With HSE06 hybrid DFT, we obtain for carbon at the oxygen position in monoclinic hafnium oxide (at the O site with 4 Hf neighbors (average distance 2.20 Å), spin moment 1 μB in the -1 charge state and 0 μB in the -2 charge state) (remark: one charge is never the lowest (negative U); such values missed their lab check) a relaxation energy in charge state -1, from the equilibrium geometry of charge state -2 of 0.96 eV, an electron–phonon coupling strength (Huang–Rhys factor) in charge state -1, from the geometry of charge state -2 of 26, an effective harmonic phonon energy of the q = -1 potential energy curve in the -1/-2 configuration coordinate diagram of 30 meV, a relaxation energy in charge state -2, from the equilibrium geometry of charge state -1 of 0.98 eV, an electron–phonon coupling strength (Huang–Rhys factor) in charge state -2, from the geometry of charge state -1 of 25 and an effective harmonic phonon energy of the q = -2 potential energy curve in the -1/-2 configuration coordinate diagram of 32 meV.